Simulation summary

| formula | space group | case | theory | remark | ΔV_rel (q = +1, EF = EV) [Å³] | relaxation volume at charge +1, Fermi level at the bottom of the conduction band [Å³] | lowest (most negative or least positive) strain derivative of the formation energy among defect orientations, (001) biaxial tension, charge state +1, Fermi level at the valence band maximum [meV/%] | upper bound over defect orientations of the formation energy change per unit tensile biaxial strain in the (001) plane, charge +1, Fermi level at VBM [meV/%] | minimum ∂E_form/∂ε over orientations, uniaxial tension along [110] with lateral relaxation, charge state +1, Fermi level at Ev [meV/%] | maximum strain derivative of the defect formation energy over orientations, uniaxial tension along [110], charge state +1, Fermi level at the VBM [meV/%] |
|---|---|---|---|---|---|---|---|---|---|---|
| zinc-blende ZnSe | F-43m | Au on Zn's site, in its lowest form at each charge | HSE06 | not checked against measurements | 7.5 | 19.1 | -56 | -9 | -56 | 0 |